Simulation summary

According to r2SCAN meta-GGA, tetragonal CMgNi2Ru in P4/mmm, No. 123 has a second-order elastic constant C11 of 349 GPa, a second-order elastic constant C12 of 119 GPa, a second-order elastic constant C13 of 111 GPa, a second-order elastic constant C33 of 496 GPa, a second-order elastic constant C44 of 94.5 GPa and a second-order elastic constant C66 of 68.7 GPa.
At the r2SCAN meta-GGA level, monoclinic Cu2La3Pt4 in C2/m, No. 12 shows a second-order elastic constant C11 of 122 GPa, a second-order elastic constant C12 of 105 GPa, a second-order elastic constant C13 of 78.3 GPa, a second-order elastic constant C22 of 161 GPa, a second-order elastic constant C23 of 99.9 GPa and a second-order elastic constant C33 of 126 GPa.